Computed values

trigonal MgGeN₂ [P3m1, No. 156] was studied in DFT-PBE (remark: without LO-TO splitting), where its highest optical phonon frequency at Γ equals 794 cm⁻¹.
The (11-20) surface plane of rhombohedral GaAlSb₂ [R3m, No. 160] (8.7 Å thick film) was studied in HSE06@PBE, where its calculated electronic band gap equals 1.15 eV.